First-principles data

We ran DFT-r2SCAN on the Cl-doped asymmetric (10 -6 -4 1)/(8 -6 -2 -9) grain boundary (70°) in hcp Ru (lowest-lying configuration found, 7.94 solute atoms nm⁻²) (remark: the solute changed the boundary's structure; a lower structure may exist; without spin, though a magnetic state lies lower) and found that its shortest chlorine-ruthenium distance is 2.32 angstrom, its average Bader charge of the chlorine solutes is -0.47 e and its average volume of Voronoi cells centered on Cl solute atoms is 20.4 Å^3.